Calculated properties

| formula | space group | system | theory | remark | result | lab value |
|---|---|---|---|---|---|---|
| 2H-WS2 | P63/mmc, no. 194 | ultrathin sheet, 1 layer | LDA | - | cleaving energy 0.2 J m-2 | - |
| As1 Be1 K4 P1(11-20) | R3m, no. 160 | 14.2 Å film | HSE06 | - | ionization potential 3.0 eV | - |
| Nb1 S2 Se2 W1 | P3m1, no. 156 | - | LDA | - | near-Fermi-level density of states (DOS, window half-width ≈ 0.4 eV) 0.386 states/eV per atom | - |
| CsCl-type MgSc | - | substitutional Li on the Mg site, 1 in 16 | r2SCAN+SOC | - | near-Fermi-level density of states (DOS, window half-width ≈ 0.4 eV) 1.030 states/eV per atom | - |
| Fe3 Ni2 | Immm, no. 71 | - | PBE | - | V/N 11 A^3/atom | - |
| rock-salt NaH(001) | - | 12.0 Å film | rSCAN | doubtful: it includes the strain energy of another functional's geometry | surface energy σ 0.2 J m-2 | - |
| Al1 Ga1 In2 N4 | I-4, no. 82 | - | HSE06@PBE | - | calculated largest E_g near the Fermi energy 1.870 eV; calculated E_LUMO − E_HOMO 1.870 eV | - |
| Al2 As1 Ga2 N1 P2 | Pm, no. 6 | - | r2SCAN | doubtful | near-Fermi-level density of states (DOS, window half-width ≈ 0.4 eV) 0.063 states/eV per atom | - |
| Cu1 Mn2 Sn1 | Ama2, no. 40 | - | PET-OMat-S (machine-learned potential) | - | frequency of the lowest Γ-point optical mode (negative values denote imaginary frequencies) 89.02 cm⁻¹ | - |
| TiPt2S2Se4 | Cm | sheet, 1 layer | PET-MAD-S 1.6+D3(BJ) (machine-learned potential) | - | formation enthalpy -0.6 eV per atom | - |
| Al3 As1 Ga1 P3 | Pmm2, no. 25 | neutral missing Ga atom, 32-atom cell | PBE | doubtful: the moment doesn't fit the electron count, so bands are partly filled on this k-mesh | net spin magnetic moment per cell 1.369 Bohr magnetons; max. atomic spin moment m_s 0.188 Bohr magnetons | - |
| Ga2AlInO6 | R3 | - | PBEsol | - | directionally averaged hole effective mass (harmonic mean) 1.615 m0; enthalpy of mixing ΔH_mix from the R32 end members GaAlO3 and GaInO3 3.804 meV atom⁻¹ | - |
| B1 Ga3 P4 | P-43m, no. 215 | - | r2SCAN | doubtful: it includes the strain energy of another functional's geometry | enthalpy of mixing ΔH_mix from the F-43m end members GaP and BP 145.3 meV atom⁻¹ | - |
| GaAlN2 | Cm | - | PBEsol | - | unit-cell parameter a 16.33 angstrom; b lattice parameter 3.147 angstrom; c lattice constant 5.096 angstrom | - |
| ε-Ti2N | P42/mnm, no. 136 | neutral H interstitial, 24-atom cell | TPSS | - | near-Fermi-level density of states (DOS, window half-width ≈ 0.4 eV) 0.486 states/eV per atom | - |
| half-Heusler NiMnSb(110) | F-43m, no. 216 | 6.3 Å film | PBE | - | ⟨d_NN⟩ 2.507 angstrom; geometric slab thickness excluding atomic radii 4.412 angstrom; shortest interatomic distance 2.422 angstrom | - |
| hcp Ag(0001) | P63/mmc, no. 194 | 14.4 Å film | PBE | - | WF 4.4 eV | Ag (phase not stated): work function 4.3 eV (in vacuum) |
| L12 TiNi3 | Pm-3m, no. 221 | - | LDA | - | calculated electronic band gap 0.0 eV | - |
| Al2 As1 Ga2 P1 Sb2 | Pm, no. 6 | neutral missing Al atom (next to 1 As and 3 Sb), 32-atom cell, from the pure elements | PBEsol | doubtful: it includes the strain energy of another functional's geometry | formation enthalpy 1.9 eV | - |
| sudburyite (PdSb) | P63/mmc | Pb substituting for Sb, 1 in 16 | PET-OMAD-S (machine-learned potential) | - | substitution energy 0.3 eV | - |
| NaLiTa2O6 | R3 | - | LDA | - | formation enthalpy -3.0 eV per atom | - |
| Ge2 Ta1 | - | thin film exposing the (0001) face, about 9 Å thick, with W for the outermost Ta | r2SCAN | - | calculated electronic band gap 0.0 eV | - |
| Au4 Pb2 Zr3 | P-62m, no. 189 | - | optB88-vdW | - | formation enthalpy -0.2 eV per atom | - |
| Lu1 Mg1(11-20) | P-6m2, no. 187 | 9.8 Å film | PBEsol | - | WF 3.3 eV | - |